First-principles data

harmonic transition-state theory on r2SCAN+rVV10//rev-vdW-DF2 gives the reaction Ru(dmbd)(CO)3* → Ru(dmbd)(CO)2* + CO* on Ru(0001) precovered with 7.5 H per nm² (1.59 nm² cell, dmbd: 2,3-dimethylbutadiene) (remark: the same calculation in rev-vdW-DF2 missed its lab check on clean surfaces' barriers; may be too fast, as any rise to the separated fragments isn't counted) a log10 γ (reaction probability per gas-phase collision with the surface, no blocking by the layer, 300 °C) of 0.0.